Computed values

compound, system, method, remark, "bulk-to-segregation-site energy difference for the solute, substitutional in bulk TiSi₂ as reference (negative = exothermic segregation) [eV]"
Zr-for-Ti substitution at the (113) twin interface in TiSi₂ with the C54 structure, "on the Ti site 3.5 Å from the boundary plane, 1 solute atom per 0.72 nm², a < b < c setting", r²SCAN, not checked against measurements, 0.02